Computed values

When BeCu2PbSe4 (space group Ama2) is calculated with PBEsol+D3(BJ), the density of states within about 0.4 eV of the Fermi level is 0.421 states/eV per atom.
We ran SevenNet-l3i5+D3(BJ) (machine-learned potential) on a 2D sheet of Bi2BrClO2 (strained +2% along both in-plane axes) (remark: without LO-TO splitting) and found that its highest zone-center phonon is 511 cm⁻¹.